When hexagonal Pd6AlBBi (#174) (under uniaxial strain of -3.6% in the [0001] direction, other dimensions fixed) is calculated with DFT (r2SCAN), the mean distance to the nearest neighbour is 2.389 Å, the shortest distance from Pd to its first shell of neighbours is 2.208 Å and the longest distance from Pd to its first shell of neighbours is 2.470 Å.